uncovered (110) face of copper, N atom (in H3N2; bonded to 2 H and N, and to Cu of the surface) of the adsorbed product of the step N2H4 → NHNH2* + H* (N2H4 dissociates at a bond to H), coverage 0.93 per nm² / r2SCAN+rVV10 (remark: the product may have lower forms) / length of the N–H bond: 1.02 angstrom / N-N bond distance: 1.47 angstrom / adsorbate–surface N–Cu bond length: 2.16 angstrom / height along the surface normal, measured from the adsorbate-free slab's topmost heavy atom: 1.8 angstrom
(10-10) surface of AlN with one NH2 group bound to each outermost aluminum atom and one hydrogen atom to each outermost nitrogen atom, surface N atom (bonded to 2 H and Al, and to Si of the adsorbate; 0.1 Å above the adsorbate-free surface's top heavy atom) beside the adsorbed product of the step N-H* + SiCl4 → N-SiCl3* + HCl, coverage 1.08 per nm² / r2SCAN+rVV10 (remark: the product may have lower forms) / length of the N–H bond: 1.02 angstrom / length of the N–Al bond: 1.93 angstrom / bond length between surface N and adsorbate Si: 1.98 angstrom
unfunctionalized (0001) face of hexagonal La2O3, N atom (bonded to H and 2 Si, and to La of the surface) of intact adsorbed SiMe3(NHSiMe3), coverage 0.83 per nm² / r2SCAN+rVV10 / length of the N–H bond: 1.02 angstrom / length of the N–Si bond: 1.76 angstrom / adsorbate–surface N–La bond length: 3.14 angstrom / height along the surface normal, measured from the adsorbate-free slab's topmost heavy atom: 2.6 angstrom
aminated (001) surface of monoclinic HfO2 with 3.8 bridging NH2 and 3.8 bridging OH groups per nm², surface N atom (bonded to 2 H, and to W of the adsorbate; 3.4 Å above the adsorbate-free surface's top heavy atom) beside reacted WF6 (split into F5H2NW (with NH2 from the slab, on Hf and O) and F (on Hf)), coverage 0.95 per nm² / r2SCAN+rVV10 (remark: the surface is metastable, as it has a lower form; other products may be lower) / length of the N–H bond: 1.01 angstrom / bond length between surface N and adsorbate W: 1.94 angstrom